Compound  Space group  System  Method  Remark  Result
Ti2HfCN2  Imm2  (010) surface, 8.7 Å film  PBEsol  -  work function 3.07 eV
Al<sub>3</sub>SbAs<sub>2</sub>  P3m1  neutral Sb vacancy defect, 24-atom supercell  PBEsol  doubtful: the moment doesn't fit the electron count, so bands are partly filled on this k-mesh  net spin moment of the cell 0.778 μB; largest spin moment on one atom 0.063 μB
Cu3Au-type PtCu<sub>3</sub>  -  -  PBEsol  -  density of states within about 0.4 eV of the Fermi level 0.430 states/eV per atom
AgGaAsBr(0 1 0)  Cc  8.3 Å thick film  PBEsol  -  electron affinity 3.95 eV
NaAgCo<sub>2</sub>O<sub>4</sub>(0 1 0)  C2/m  7.2 Å thick film  PBE  doubtful: it includes the strain energy of another functional's geometry  surface energy 1.25 J/m2
TaWSSe<sub>3</sub>  P3m1  Cl substitutional on S, 1 out of 4  MACE-MPA-0 (machine-learned potential)  doubtful: it includes the strain energy of another functional's geometry  substitution energy -0.36 eV
Ga<sub>2</sub>AsSb(11-20)  R3m  10.4 Å thick film  PBE  -  electron affinity 4.04 eV
MgSiO<sub>3</sub>(1 0 0)  C2/m  6.2 Å thick film  rigid-ion Morse (force field)  -  surface energy 0.86 J/m2
Pb<sub>3</sub>Se<sub>2</sub>Te(0 0 1)  Immm  6.6 Å thick film  r2SCAN  -  work function 4.32 eV
HfZrCO(11-20)  R3m  9.7 Å thick film  PBEsol  -  surface energy 2.79 J/m2
cubic WO<sub>3</sub>  -  neutral Cu interstitial, 32-atom supercell  PBE+U  doubtful  net spin moment of the cell 0.000 μB; largest spin moment on one atom 0.000 μB
PbSiC<sub>2</sub>  P3m1  -  PBE+D3(BJ)  doubtful: it includes the strain energy of another functional's geometry  energy of formation 0.88 eV/atom
MgMnSeTe  Pm  -  HSE06  -  largest spin moment on one atom 4.455 μB
MgSn4GeO6  Pmm2  F substituting for O (next to 2 Mg), 1 in 12  optB88-vdW  doubtful: it includes the strain energy of another functional's geometry  substitution energy -0.70 eV
TiGaCl6  R3  sheet, 1 layer  HSE06  -  calculated band gap 2.16 eV
RuNi  R-3m  (10-10) surface, 6.1 Å film  PW91  doubtful: it includes the strain energy of another functional's geometry  surface energy 2.64 J/m2